{"compound": "Rb2SBr4", "space_group": "I4/mmm, #139", "system": "shear strain of +1.5% between the [100] and [001] directions", "method": "LDA", "electron effective mass [electron masses]": 0.70}